Computed values

IrO2 (P42/mnm), Cl migration by the interstitial mechanism, at rest Cl takes a site of O and pushes that atom out
functional: RPBE on rescaled r²SCAN geometries
remark: not checked against measurements; an unconverged hop may be higher; a lower path may have been missed; reaching this path from the most stable site may cost more
[001] migration barrier ΔE_mig without zero-point vibrational energy (ZPVE): 0.72 eV
migration energy Em along [001] including r2SCAN ZPE: 0.69 eV